Ba3CaRu2O9 (P63/mmc) by r²SCAN => maximum sphere-projected spin moment 1.41 Bohr magnetons, relative energy of the lowest-lying non-altermagnetic spin structure (lowest altermagnet taken as zero) -22 meV per magnetic atom
Cu$_2$Pd$_3$Co (P4/mmm) by r²SCAN => maximum sphere-projected spin moment 2.26 Bohr magnetons
Mo$_2$TiSr$_3$O$_9$ (C2) by r2SCAN+U => maximum sphere-projected spin moment 1.00 Bohr magnetons, relative energy of the lowest-lying non-altermagnetic spin structure (lowest altermagnet taken as zero) -75 meV per magnetic atom
IrSnSrO$_6$ (P$\bar{3}$1c) by r²SCAN => maximum sphere-projected spin moment 1.12 Bohr magnetons
LiCrHfS4 (Imma) by r²SCAN => maximum sphere-projected spin moment 2.78 Bohr magnetons, relative energy of the lowest-lying non-altermagnetic spin structure (lowest altermagnet taken as zero) -28 meV per magnetic atom
GaSr$_5$Si$_2$ (I4/mcm) by r²SCAN => maximum sphere-projected spin moment 0.44 Bohr magnetons
TcCs$_2$I$_6$ (Fm$\bar{3}$m) by r2SCAN+rVV10 => maximum sphere-projected spin moment 2.37 Bohr magnetons
NiCeC$_2$ (Amm2) by r²SCAN => maximum sphere-projected spin moment 0.76 Bohr magnetons